Simulation summary

Formula; Space group; Functional; Result
RbLiNpO3; Cmcm; DFT-r2SCAN; "sizes of spin moments (with spin-orbit coupling, Np) 2.49 μB; net spin moment (with spin-orbit coupling) 2.87 μB per formula unit"
Hf4Zr3Ti; Pmm2; DFT-r2SCAN; "plasma frequency 2.85 eV; rms Fermi velocity 2.60 ×10⁵ m/s; resistivity times mean free path 17.4 ×10⁻¹⁶ Ω m²; lowest plasma frequency 2.70 eV; highest plasma frequency 3.05 eV; resistivity times mean free path along best axis 16.3 ×10⁻¹⁶ Ω m²"
orthorhombic Li2 O1; Pnma; DFT-r2SCAN; distance to the next valence band 0.00 eV
Hf2TiCu; P4/mmm; DFT-r2SCAN; "interband ε2 (3 eV) 12; interband ε2 (5 eV) 8.9"
YInSe3; P21/m; DFT-HSE06; calculated band gap 1.98 eV
NaGeTaO5; C2/c; r²SCAN + spin-orbit coupling; "valence spin splitting 0.00 meV; valence spin splitting coefficient α 0.00 eV Å; conduction spin splitting 0.00 meV; conduction spin splitting coefficient α 0.00 eV Å"
rhombohedral Ca1 O12 Rh2 Sr7; R32; DFT-r2SCAN; "mean Bader charge (Sr) 1.57 e; mean Bader charge (Ca) 1.51 e; mean Bader charge (Rh) 1.46 e; mean Bader charge (O) -1.29 e"
monoclinic K2 O13 Zr6; C2/m; DFT-r2SCAN; "field gradient Vzz (K) 2.19 ×10²¹ V/m²; field gradient's asymmetry (K) 0.67; quadrupole coupling size (K) 3.20 MHz; highest NQR line (K) 1.72 MHz"
rhombohedral Ge1 P1; R-3m; r²SCAN+rVV10; "field gradient Vzz (Ge) -1.49 ×10²¹ V/m²; field gradient's asymmetry (Ge) 0.00; quadrupole coupling size (Ge) 7.07 MHz; highest NQR line (Ge) 1.18 MHz; field gradient Vzz (P) -5.48 ×10²¹ V/m²; field gradient's asymmetry (P) 0.00"
tetragonal Al3 Mg1 Sc4; P4/mmm; DFT-r2SCAN; "absorption of a small sphere in water (400 to 700 nm) 16 μm²/μm³; absorption of a small sphere in water (700 to 1350 nm) 3.2 μm²/μm³"
RbLaSnS4; P21/m; DFT-HSE06; "calculated least direct gap 3.27 eV; calculated band gap with spin-orbit coupling 3.07 eV; calculated least direct gap with spin-orbit coupling 3.27 eV"
SrLaPt2In4; Amm2; DFT-r2SCAN; "elastic constant (C11) 98.4 GPa; elastic constant (C12) 76.7 GPa; elastic constant (C13) 46.8 GPa; elastic constant (C22) 129 GPa; elastic constant (C23) 59.1 GPa; elastic constant (C33) 84.4 GPa"